Task: estimate the GGA-PBEsol result for monoclinic CuMn₂BiSe₄ [Cm] (ε_[010] = -1%, uniaxial).
Answer: lattice constant a 14.02 Å, lattice constant b 4.079 Å, lattice constant c 6.682 Å, density 6.080 g/cm³, mean distance to the nearest neighbour 2.454 Å and shortest distance from Cu to its first shell of neighbours 2.384 Å

Task: estimate the WC result for tetragonal In₄PSb₃ [P-4m2] (remark: without LO-TO splitting).
Answer: highest zone-center phonon 276 cm-1

Q: What does GGA-PBE give for monoclinic W₃Mo [P2/m] (biaxially strained by -1.6% in the (100) plane)?
A: The volume is 15.7 Å³/atom.

Task: estimate the SevenNet-l3i5 (machine-learned potential) result for trigonal Sc₂CF₂ [P-3m1].
Answer: elastic constant C44 25.76 GPa, Poisson's ratio (Hill average) 0.235, longitudinal speed of sound in a polycrystal 5.928 km/s, transverse speed of sound in a polycrystal 3.487 km/s and elastic Debye temperature 482.4 K